trigonal Pb₅HgS₃Te₃ in P3m1, no. 156 by r²SCAN+rVV10 → strong-absorption edge at α = 10 × 10⁴ cm⁻¹ 1.105 eV, power reflection coefficient at 589 nm 53.10 %, real part of the complex refractive index at 589 nm 5.261, k at 589 nm 2.381, real part of the complex refractive index at 193 nm 1.223, k at 193 nm 1.570
monoclinic Ag₂Sb₂MnTe₆ in C2/m, no. 12 by r²SCAN → density ρ 6.691 g/cm3, average distance from each atom to its closest neighbor 2.892 Å, a 7.333 Å, b 12.52 Å, lattice constant c 7.393 Å, conventional unit-cell parameter β 110.7 deg
UNi4Sn in F-43m by optB88-vdW (remark: doubtful) → V/N 14.6 A^3/atom
tetragonal Sr₄GeTeSe₄ in I4/m, no. 87, at the lattice parameters of Ca₄GeTeSe₄ by HSE → theoretical band-gap energy 1.89 eV
orthorhombic La₄NiPdN₄ (lanthanum nickel palladium nitride) in Cmmm, no. 65 by PET-OMat-S (machine-learned potential) → V/N 17.6 A^3/atom
Ni2PdCuIn8 in P422 by r²SCAN+rVV10 → DOS within ~0.4 eV of E_F 0.433 states/eV per atom
Cs2Sr2PAs in P4mm, -2.25% biaxial strain in the (001) plane by r²SCAN → theoretical minimum vertical band gap 1.734 eV
monoclinic InB₃N₂As₂ in Cm, no. 8, at a pressure of 3 GPa by HSE → DOS within ~0.2 eV of E_F 0.150 states/eV per atom
tetragonal GdBi₂O₄Cl in P4/mmm, no. 123, (001) biaxial strain, ε = -1% by HSE (remark: without LO-TO splitting) → highest phonon wavenumber at q = 0 (without LO–TO splitting) 560 1/cm
monoclinic C₄MnNS₅ in C2/c, no. 15, at a pressure of 4 GPa by rVV10 → theoretical minimum vertical band gap 0.988 eV
triclinic C₁₂H₁₀Br₂CdN₂O₄ in P-1, no. 2 by MACE-MPA-0+D3(BJ) (machine-learned potential) (remark: doubtful: it relaxed to a cell whose proportions differ from the given one's by over 8%) → formation energy per atom -0.49 eV/atom
tetragonal CoOF (cobalt oxyfluoride) in P4₁2₁2, no. 92, parallel magnetic moments by DFT-LDA → net magnetization 0.33 Bohr magnetons per atom
trigonal Nb₂C (diniobium carbide) in P-3m1, no. 164, (10-10) biaxial strain, ε = +2.25% by DFT-LDA → DOS within ~0.2 eV of E_F 0.425 states/eV per atom, average v_F 3.422 10⁵ m/s
trigonal W₂Pb₂S₅Se₃ in P3m1, no. 156, at a pressure of 1 GPa by r²SCAN+rVV10 → DOS within ~0.4 eV of E_F 0.399 states/eV per atom
Cu4ZnCdO8 in F-43m by optB88-vdW → DOS within ~0.4 eV of E_F 0.986 states/eV per atom, maximum spin magnetic moment on a single atom 0.002 μ_B
rhombohedral intermetallic Pt₃Zn₄ in R-3m, no. 166 by r²SCAN → formation energy per atom -0.51 eV/atom
rhombohedral Zr₅C₄ (zirconium carbide) in R-3m, no. 166 by MACE-MPA-0 (machine-learned potential) → G_VRH 112.1 GPa, Young's modulus (Voigt–Reuss–Hill average) 281.9 GPa, elastic stiffness constant C11 410.1 GPa, elastic stiffness constant C12 118.5 GPa, elastic stiffness constant C13 99.59 GPa, elastic stiffness constant C33 308.5 GPa
monoclinic Cd₅HgS₃Te₃ in Cm, no. 8, (001) in-plane biaxial strain of +1.6%, no out-of-plane cell relaxation by HLE17 → theoretical minimum vertical band gap 0.964 eV
tetragonal La₂CrRu₃P₄ (lanthanum chromium ruthenium phosphide) in P-4m2, no. 115 by MACE-MPA-0 (machine-learned potential) → V/N 17.1 A^3/atom
V2Mn3CoGa2 in R3m by GGA-PBEsol → DOS within ~0.2 eV of E_F 0.501 states/eV per atom, spin polarisation in the vicinity of the Fermi level -73.94 %, maximum spin magnetic moment on a single atom 1.209 μ_B
hexagonal intermetallic LaCu₂Ga in P6₃/mmc, no. 194 by GGA-PBEsol → V/N 19.0 A^3/atom
tetragonal YbBi₂O₄I in P4/mmm, no. 123 by optPBE-vdW → DOS within ~0.2 eV of E_F 0.611 states/eV per atom
trigonal Sc₂H₂ClBr₃ in P3m1, no. 156 by BEEF-vdW → harmonic mean of the directional hole effective masses 1.639 m₀
AuAs3O8 in C2/m by GGA-PBEsol → electron band mass 0.66 m₀